Computed values

InAl2N3 (Cmc21), (110) surface, 14.7 Å film by PW91 -> E<sub>vac</sub> − E<sub>CBM</sub> 3.5 eV
Li<sub>2</sub>Ga<sub>2</sub>Se<sub>3</sub>S (Cm, No. 8), (010) surface, 5.9 Å thin film by SevenNet-l3i5 (machine-learned potential) -> surface formation energy 0.2 J m⁻²
SnSi<sub>2</sub>Ge<sub>3</sub> (Imm2, No. 44), (010) surface, slab thickness 12.1 Å, H-passivated by GGA-PBE -> calculated E<sub>g</sub> (direct) 0.638 eV
Al2TeSe, Sb substituting for Se in a sheet, 1 in 9 by HSE06@PBE -> calculated largest E<sub>g</sub> near the Fermi energy 1.376 eV, calculated energy separation between the highest filled and lowest empty states 0.776 eV, total magnetic moment per cell 1 μ_B, largest single-site spin moment (m<sub>max</sub>) 0.198 μ_B